First-principles data

DFT (PBEsol) gives YAu2GaAl (space group P4/nmm) (+1.6% biaxial strain in the (001) plane) (remark: doubtful) a strain energy of 3.000 meV atom⁻¹. MACE-MPA-0 (machine-learned potential) predicts that Ca3Al3Ge2NbO14 (space group P321, No. 150) has a lowest optical phonon frequency at Γ (imaginary shown as negative) of 48.43 cm⁻¹. DFT (r2SCAN) predicts that Hf3GeO8 (space group I-42m, No. 121) has a calculated bandgap of 5.22 eV. r2SCAN-L predicts that TiNb3W3Al (space group R3, No. 146) has a calculated bandgap of 0.00 eV. AM05 gives wurtz-kesterite Ag2FeSiS4 (↑↑↓↓) a calculated bandgap of 0.00 eV. DFT (r2SCAN) gives MAX-phase Mo2GaC (uniaxially strained by +0.75% along [11-20]) a V/N of 13.3 Å^3/atom. DFT (PBEsol) gives Pb4MgSe4Te (space group R3m, No. 160) a V/N of 27.8 Å^3/atom. SevenNet-0 (machine-learned potential) predicts that MgGeN2 (magnesium germanium nitride) (space group R-3m, No. 166) (remark: without LO-TO splitting) has a highest-frequency Γ mode without LO–TO splitting of 657 cm⁻¹.